First-principles data

## scheelite-type hafnium germanate (001) surface, film 10.5 angstroms in thickness
HSE06@PBE results
ionisation energy: 8.9 eV

## Si4H, isolated sheet, Br substitution at the outermost H sites
HSE06@PBE results
ionisation energy: 5.7 eV

## BiInS3, isolated sheet
PBEsol results
remark: doubtful
ionisation energy: 6.2 eV

## Pb5Se3Te2 [C2/m], (110) surface, 8.3 Å film
PBE results
ionisation energy: 4.6 eV

## GaAl2NP2 (100) surface [I-4m2, tetragonal], film 5.5 angstroms in thickness
PBE results
ionisation energy: 4.9 eV

## Mg2ZnCl6, Br-on-Cl substitution (next to 1 Mg and 2 Zn) in a sheet, 1 in every 18 substituted
PBE results
ionisation energy: 7.8 eV

## Ga2Te2ClI [P2/m, monoclinic], isolated sheet, 2-layer slab
HSE06@PBE results
ionisation energy: 6.2 eV

## fluorite SrF2 [Fm-3m], (110) surface, 8.0 Å film
PBEsol results
ionisation energy: 6.6 eV
lab value: SrF2 (Fm-3m): ionisation energy 10.96 eV (printed as work function, Fermi energy plus half the gap)

## PbBr2 (lead bromide) [P3m1, trigonal], isolated sheet, 2-layer slab
HSE06@PBE results
ionisation energy: 7.4 eV

## MoSSe [Cm], sheet, 1 layer
PBE+D3(BJ) results
ionisation energy: 5.5 eV

## Ge2N2O (110) surface [Imm2, orthorhombic], film 11.8 angstroms in thickness
PBE results
ionisation energy: 6.8 eV

## HAlO2, isolated sheet
r²SCAN+D3(BJ)-ATM results
ionisation energy: 5.9 eV

## InGaN2 (110) surface [I-42d, tetragonal], film 6.8 angstroms in thickness
RPBE results
ionisation energy: 5.1 eV

## ZrO2 (zirconia) [P42/nmc, tetragonal], (100)-oriented surface, film 5.4 angstroms in thickness
LAK results
ionisation energy: 5.0 eV

## SiGeC2, isolated sheet
PBE results
ionisation energy: 4.9 eV

## α-cristobalite silica (001) surface, film 8.8 angstroms in thickness
HSE06@PBE results
ionisation energy: 9.5 eV
lab value: SiO2 (amorphous): ionisation energy 9.4 eV

## ZrTiO4 (zirconium titanate) [C2/m, monoclinic], (001)-oriented surface, film 12.9 angstroms in thickness
AM05 results
ionisation energy: 7.9 eV

## LaSO (110) surface [Cmce, orthorhombic], film 8.0 angstroms in thickness
HSE06@PBE results
ionisation energy: 4.4 eV

## BaHgO2 (11-20) surface [R-3m, rhombohedral], film 8.4 angstroms in thickness
PBE results
ionisation energy: 4.2 eV

## Sr2FeH6 (111) surface [Fm-3m, cubic], film 12.9 angstroms in thickness
TPSS results
remark: doubtful
ionisation energy: 2.4 eV

## Si2P2O [Cmc21], (010) surface, 12.7 Å film
PBE results
ionisation energy: 5.2 eV

## beta-magnesium silicide (110) surface, film 11.2 angstroms in thickness
r²SCAN+D3(BJ) results
ionisation energy: 4.1 eV

## α-germanium (111) surface, H-passivated thin film, t = 16.6 Å
HSE06 results
ionisation energy: 4.7 eV

## vacancy-ordered double perovskite cesium hexachloroplumbate(IV), (111)-oriented surface, film 12.5 angstroms in thickness
PBE results
ionisation energy: 7.0 eV

## ScCl3 (scandium chloride) [R-3, rhombohedral], isolated sheet, 1-layer-thick film
vdW-DF-C09 results
ionisation energy: 8.0 eV

## AlBNP [P3m1], (11-20) surface, 7.9 Å film
PBE results
ionisation energy: 5.2 eV

## BiYO2Te (100) surface [I4mm, tetragonal], film 7.8 angstroms in thickness
HSE06@PBE results
ionisation energy: 4.3 eV

## PbSb2O6-type calcium metaantimonate (11-20) surface [P-31m, trigonal], film 10.5 angstroms in thickness
PBE+D3 results
ionisation energy: 7.2 eV

## CdSnP2 (cadmium tin phosphide) [R3m, rhombohedral], (11-20)-oriented surface, film 8.5 angstroms in thickness
PBE results
ionisation energy: 5.1 eV

## AlVC2 (10-10) surface [P63mc, hexagonal], film 5.7 angstroms in thickness
LDA results
ionisation energy: 5.5 eV

## 2H-tungsten ditelluride, isolated sheet, 1-layer-thick film
HSE06@PBE results
ionisation energy: 4.8 eV

## PbSnSeTe (11-20) surface [R3m, rhombohedral], film 8.8 angstroms in thickness
PBEsol results
ionisation energy: 4.6 eV